First-principles data

| Compound | Theory | Bulk modulus B_0 [GPa] |
|---|---|---|
| Z-phase NbCrN | HSE06 hybrid DFT | 318 |